Simulation summary

Compound & Space group & Case & experiment & Functional & Remark & Result \\
\hline
anatase TiO2 & I41/amd & - & band gap 3.2 eV (anatase, bulk) & DFT (LDA) & - & calculated electronic band gap 2.07 eV \\
CaHfGeO5 & C2/c & +1% biaxial strain in the (001) plane & - & DFT-PBEsol & without LO-TO splitting & highest phonon wavenumber at q = 0 (without LO–TO splitting) 844 cm^-1 \\
CaAu2GeS2Se2 & C2 & - & - & MACE-MPA-0 (machine-learned potential) & without LO-TO splitting & highest phonon wavenumber at q = 0 (without LO–TO splitting) 324 cm^-1 \\
ZrRuTe & F-43m & +2.4% uniaxial strain along [111], other dimensions held & - & DFT-PBEsol & - & total energy per atom referenced to zero strain 8.380 meV/atom; longitudinal stress in uniaxial tension (+) or compression (−) 5.372 GPa \\
In$_3$Al$_2$P$_3$Sb$_2$ & R3m & constrained to the In$_3$Al$_2$P$_3$As$_2$ lattice & - & hybrid DFT (HSE06) & - & calculated electronic band gap 0.47 eV \\
Cd$_3$HgZnSTe$_4$ & Cm & - & - & Stillinger-Weber (force field) & - & Hill-averaged shear modulus G$_H$ 19.79 GPa; aggregate Young's modulus Y (VRH) 52.28 GPa; ω$_{max}$(Γ) of the simulation cell 387.4 cm^-1; ΔH$_{mix}$ relative to Cd$_4$ZnSTe$_4$ (Cm) and Hg$_4$ZnSTe$_4$ (Cm) 7.093 meV/atom; isotropic Poisson ratio (VRH) 0.321; longitudinal sound velocity v$_l$ (polycrystalline) 3.478 km/s \\
Zn2CdHgS3Se & Amm2 & +2.25% biaxial strain in the (100) plane & - & DFT (LDA) & without LO-TO splitting & highest phonon wavenumber at q = 0 (without LO–TO splitting) 309 cm^-1 \\
TiZrCrRu & P4mm & - & - & rev-vdW-DF2 & doubtful: it includes the strain energy of another functional's geometry & heat of formation -0.24 eV atom⁻¹ \\
Cd2Zn3O5 & Cm & +2.4% uniaxial strain along [100] & - & hybrid DFT (HSE06) & - & softest optical mode frequency at q = 0 (negative if unstable) 66.20 cm^-1 \\
Ba$_3$SrCd$_2$S$_6$ & Cm & - & - & vdW-DF & - & heat of formation -1.88 eV atom⁻¹ \\
CdSiN$_2$ & I-42d & at 15 GPa & - & vdW-DF & - & atomic volume 11.6 Å^3/atom \\
BaTaP$_2$ & R-3m & - & - & hybrid DFT (HSE06) & - & density of states within about 0.2 eV of the Fermi energy 0.469 states/eV per atom; Fermi-surface average of v$_F$ 5.144 10⁵ m/s; Hill-averaged shear modulus G$_H$ 54.86 GPa; aggregate Young's modulus Y (VRH) 137.4 GPa; elastic constant C$_{11}$ 150.1 GPa; elastic constant C$_{12}$ 47.51 GPa \\